Calculated properties

crystal; symmetry; system; functional; result; lab value
L10-ordered MnGa; -; -; r²SCAN+DMFT at 600 K with a fixed double counting; "relative change in ρ at one-tenth of the assumed scattering rate 2 %; paramagnetic-state power factor at 600 K from dynamical mean-field theory 0.0 μW/(cm K²); electronic thermal conductivity at 600 K from DMFT 8.14 W m-1 K-1"; -
Cr4AlB6; Cmmm; -; r²SCAN; "density 5.33 g/cc; energy above the lowest-energy combination of other phases -1 meV per atom; E_coh 5.34 eV atom⁻¹; total density of states (TDOS) at E_F 0.27 per eV per atom"; -
Cd3V2O8; C2/m; -; r²SCAN+U; volume 13.2 Å3/atom; -
cubic Sm₂TlTe; Fm3̄m; (111) surface plane; r²SCAN; vacuum work function 3.59 eV; -
tetragonal Ba₂AgInO₄; P4/mmm; -; strained cells' levels (r²SCAN, without spin-orbit coupling); valence-band deformation potential 3.4 eV; -
Cu; Fm-3m; -; Meep, on r²SCAN; "WGP extinction ratio at 248 nm 24.3 dB; transmission of the wire grid at 248 nm 44 %"; -
chalcopyrite In₀.₅Ga₀.₅P; -; -; r²SCAN+rVV10; calculated energy gap 1.64 eV; In0.5Ga0.5P (phase not stated): band gap 1.83 eV (p-type)
rhombohedral CdInSbTe; R3m; -; HSE; "valence-band N_v*K* at the HSE06 level 1.2; smallest principal hole effective mass (HSE06) 0.17 m0; maximum effective mass of holes over all directions with the HSE06 hybrid functional 0.86 m0; smallest HSE06-calculated vertical energy distance from the hole band to the next band near the VB edge 0.09 eV; assured hole Fermi surface complexity factor (HSE06) 1.2; assured m*_DOS,h (HSE06) 0.26 m0"; -